1T-tungsten(IV) sulfide was studied in revTPSS (remark: doubtful: it includes the strain energy of another functional's geometry), where its relative energy vs. the 2H polytype equals 314.9 meV atom⁻¹.